Computed values

* zinc monoxide, defect pair of a tin-on-zinc substitution and the zinc vacancy, charge +2, spin 1, about Cs symmetry, nucleus: Zn with 4 O at 1.94 to 2.02 Å, 2.02 Å from the atom with the most spin, mean of 2 alike: hybrid DFT (HSE06) (remark: the isotropic part lacks core polarization) smallest-magnitude principal value of the ⁶⁷Zn hyperfine tensor -6.58 MHz, intermediate-magnitude principal value of the ⁶⁷Zn hyperfine tensor -9.49 MHz, zinc-67 hyperfine interaction along the principal axis of strongest coupling -9.85 MHz